Calculated properties

Q: What does RPBE on r2SCAN geometries give for vacancy-assisted Li migration in niobium carbide [Fm-3m] (substitutional on the Nb site, paired with V_Nb) (remark: not checked against measurements; the ideal crystal is unstable in this method; activation energies built on it missed their lab check)?
A: The Em (3D) is 4.19 eV and the highest saddle-point energy for solute jumps, relative to the most stable solute–vacancy pair is 1.74 eV.

Q: What does optB86b-vdW on r2SCAN geometries give for vacancy-assisted Au migration in Ni2Al3 intermetallic [P-3m1] (substitutional on the Ni site, paired with V_Ni) (remark: not checked against measurements; the whole cell distorts, so it may depend on the cell's size; an upper bound; activation energies built on it missed their lab check)?
A: The energy barrier for migration parallel to [001] is 2.65 eV, the Em (3D), upper bound is 2.77 eV and the highest saddle-point energy for solute jumps, relative to the most stable solute–vacancy pair is 2.33 eV.

Q: What does DFT (r2SCAN) give for Au migration by the vacancy mechanism in RuAl [Pm-3m] (starting from Au on Al's site and a vacancy of Al, whose lowest pair has Au moved to Ru's site) (remark: not checked against measurements; a structure wasn't relaxed in its final electronic state; the lowest pair isn't fully relaxed; a lower, disordered structure isn't counted; an upper bound; activation energies built on it missed their lab check)?
A: The Em (3D) is 3.41 eV and the highest saddle-point energy for solute jumps, relative to the most stable solute–vacancy pair is 1.12 eV.

Q: What does PBEsol on r2SCAN geometries give for Si migration by the interstitial mechanism in Nb4N3 [I4/mmm] (remark: not checked against measurements)?
A: The barrier to migration parallel to the (001) plane is 3.66 eV, the Em (3D), upper bound is 4.08 eV and the dissolution energy of Si at the rate-limiting saddle point (reference: bulk silicon) is 6.50 eV.

Q: What does RPBE give for diffusion of the pair of substitutional Cu and a vacancy on Al sites along the Σ11 (113)[1-10] symmetric tilt grain boundary in L12 Al3Sc (remark: not checked against measurements; a lower path may exist)?
A: The barrier height for diffusive migration along [1-10] is 0.76 eV, the barrier height for diffusive migration along [33-2] is 1.16 eV, the lowest-direction migration energy relative to bulk is -0.25 eV and the migration barrier in the easiest direction minus the bulk's, plus the segregation energy is -0.07 eV.

Q: What does optB86b-vdW on r2SCAN geometries give for Zr migration by the vacancy mechanism in RhAl [Pm-3m] (on Al's site, paired with a vacancy of Al) (remark: not checked against measurements; activation energies built on it missed their lab check)?
A: The Em (3D) is 2.31 eV and the highest saddle-point energy for solute jumps, relative to the most stable solute–vacancy pair is 2.31 eV.

Q: What does DFT (r2SCAN) give for diffusion of the interstitial B along the (112)[1-10] symmetric tilt grain boundary in C11b MoSi2 (remark: not checked against measurements; a path might leave an antisite behind)?
A: The barrier height for diffusive migration along [1-10] is 2.51 eV, the barrier height for diffusive migration along [11-1] is 1.70 eV, the lowest-direction migration energy relative to bulk is -0.45 eV and the migration barrier in the easiest direction minus the bulk's, plus the segregation energy is -1.79 eV.

Task: estimate the PBEsol on r2SCAN geometries result for migration of the Ga interstitial in tantalum nitride [P-6m2] (remark: not checked against measurements).
Answer: barrier to migration parallel to the (001) plane 2.46 eV, Em (3D), upper bound 4.20 eV, dissolution energy of Ga at the rate-limiting saddle point (reference: bulk gallium) 12.87 eV, energy cost of the true interstitial over the most stable form, where it replaces a host atom on its site 0.82 eV and activation energy for migration as a true interstitial, with no stop on a host atom's site 1.99 eV

Q: What does PBEsol on r2SCAN geometries give for vacancy-assisted Zr migration in pentatitanium trisilicide [P63/mcm] (substitutional on the Ti site, paired with V_Ti) (remark: not checked against measurements; a structure wasn't relaxed in its final electronic state; activation energies built on it missed their lab check)?
A: The energy barrier for migration parallel to [001] is 2.90 eV, the Em (3D), upper bound is 3.72 eV and the highest saddle-point energy for solute jumps, relative to the most stable solute–vacancy pair is 2.63 eV.

Task: estimate the optB86b-vdW on r2SCAN geometries result for vacancy-assisted Os migration in trinickel silicide [Pm-3m] (substitutional on the Ni site, paired with V_Ni) (remark: not checked against measurements; activation energies built on it missed their lab check).
Answer: Em (3D) 1.25 eV and highest saddle-point energy for solute jumps, relative to the most stable solute–vacancy pair 1.25 eV

Task: estimate the RPBE result for diffusion of the pair of substitutional S and a vacancy on Cu sites in bulk θ-CuAl2 (remark: the same calculation in r2SCAN missed its lab check; the defect's lowest form includes an antisite, and might come apart; a path might leave an antisite behind).
Answer: migration activation energy 1.06 eV

Task: estimate the RPBE on r2SCAN geometries result for vacancy-assisted Os migration in molybdenum mononitride [Pnma] (replacing molybdenum, paired with a molybdenum vacancy, with b < c < a) (remark: not checked against measurements; the perfect host can distort, which makes this less sure; activation energies built on it missed their lab check).
Answer: energy barrier for migration parallel to [100] 2.88 eV, Em (3D), upper bound 2.89 eV and highest saddle-point energy for solute jumps, relative to the most stable solute–vacancy pair 1.44 eV

Task: estimate the RPBE on r2SCAN geometries result for Fe migration by the interstitial mechanism in TiC [Fm-3m] (remark: not checked against measurements).
Answer: Em (3D) 0.82 eV and dissolution energy of Fe at the rate-limiting saddle point (reference: bulk iron) 6.43 eV

Q: What does PBEsol on r2SCAN geometries give for Si vacancy hopping in iridium monosilicide [Pnma] (self-diffusion, lattice parameters ordered b < a < c) (remark: not checked against measurements; activation energies built on it missed their lab check)?
A: The energy barrier for migration parallel to [010] is 1.17 eV and the Em (3D), upper bound is 1.56 eV.

Q: What does RPBE on r2SCAN geometries give for vacancy-assisted Rh migration in titanium monosilicide [Pnma] (replacing silicon, paired with a silicon vacancy, with b < c < a) (remark: not checked against measurements; an upper bound; activation energies built on it missed their lab check)?
A: The energy barrier for migration parallel to [010] is 2.10 eV, the Em (3D), upper bound is 2.76 eV and the highest saddle-point energy for solute jumps, relative to the most stable solute–vacancy pair is 1.61 eV.

Q: What does RPBE give for the Ru–vacancy pair moving on the Nb sublattice in niobium (path: the lowest for long-range travel) (remark: an unconfirmed saddle)?
A: The migration barrier Em is 1.53 eV.